Calculated properties

non-crystalline In-Zn oxide of metal composition In:Zn = 5:1, O atom (bonded to 3 In and 1 Zn at 2.02 to 2.29 Å), quenched sample no. 6, free of defects
functional: r2SCAN with semicore states
remark: such values missed their lab check; a learned potential made the glass
C_Q(¹⁷O): 3.52 MHz

gaseous GaMe2(OPh), name: dimethyl(phenoxo)gallium
functional: G0W0@ωB97X-D3(BJ)//ωB97X-D3(BJ)
remark: not checked against measurements
EB of occupied level 2 (numbered from the HOMO, degenerate levels grouped): 9.0 eV
EB of occupied level 3 (numbered from the HOMO, degenerate levels grouped): 10.3 eV
EB of occupied level 4 (numbered from the HOMO, degenerate levels grouped): 10.5 eV
EB of occupied level 5 (numbered from the HOMO, degenerate levels grouped): 11.5 eV
EB of occupied level 6 (numbered from the HOMO, degenerate levels grouped): 12.3 eV
EB of occupied level 7 (numbered from the HOMO, degenerate levels grouped): 12.8 eV

non-crystalline In-Ga oxide of metal composition In:Ga = 1:5, O atom (bonded to 1 In and 2 Ga; 3.53 Å from the defect) at an O vacancy (charge +2; the missing O was bonded to 1 In and 2 Ga; nearest metals Ga at 1.9 Å, In at 2.2 Å, Ga at 2.3 Å, Ga at 3.2 Å and Ga at 3.3 Å)
functional: DFT (r2SCAN)
remark: such values missed their lab check; a learned potential made the glass
C_Q(¹⁷O): 5.75 MHz
asymmetry parameter η of the electric field gradient tensor: 0.47

fluorine interstitial defect in amorphous In-Ga-Zn oxide of metal composition In:Ga:Zn = 1:1:2, charge -1, as a fluoride ion, with F bonded to In at 2.14 Å, In at 2.22 Å, In at 2.36 Å, Zn at 2.42 Å
functional: DFT (r2SCAN)
remark: a learned potential made the glass
largest harmonic vibrational wavenumber with only the defect atoms free to move: 404 1/cm
net charge on that F (Bader partitioning): -0.80 e

4H-SiC (space group P63mc), Mg on Si's site next to interstitial C, 4H polytype, charge -1, spin 1/2, on the quasi-cubic site of Si, about Cs symmetry, nucleus: Mg with 5 C at 2.05 to 2.22 Å, part of the defect, 2.22 Å from the atom with the most spin
functional: DD-PBE0 on HSE06 geometries
remark: the isotropic part lacks core polarization
A_iso(²⁵Mg): 0.86 MHz
b(²⁵Mg) = (A∥ − a)/2: 0.10 MHz

bare a-Al₂O₃, Zn atom (bonded to 2 C, and to O and Al of the surface) of intact adsorbed ZnEt2, adsorption density 0.90 nm⁻²
functional: r2SCAN on r2SCAN+rVV10 geometries
remark: one small patch, and a learned potential made the glass; at best metastable, as a reacted form is lower; a bond of the surface opens
ground-state Bader charge of Zn: 0.97 e
q_Bader(Zn) with the core hole (hole charge included): 1.51 e
Bader electrons gained by the adsorbate upon core-hole creation (overestimates the charge transfer): 0.18

amorphous MgAl₂O₄ network, one Ar atom, at one cell's bottleneck, in a ring of 4 Al, 1 Mg and 5 O atoms, centred 1.36 Å from the nearest atom of the undisturbed glass, closest contact Ar to O 2.37 Å
functional: PBE0-D3(BJ) on r2SCAN+rVV10 geometries
remark: not checked against measurements; a learned potential made the glass; bonds of the glass change; a lower path may be missing
permeation barrier (highest point on the lowest-barrier path through the glass, relative to the free gas): 4.73 eV
diffusion activation energy ED (maximum along the most favourable pathway through the glass, measured from the most stable site): 2.75 eV

the reaction SiHN(CH3)2* → SiN(CH3)2* + H* on Mo/Si-terminated tetragonal MoSi2(110)
functional: optB88-vdW//rev-vdW-DF2
remark: not checked against measurements
ΔE of reaction with adsorbates at infinite separation: 0.07 eV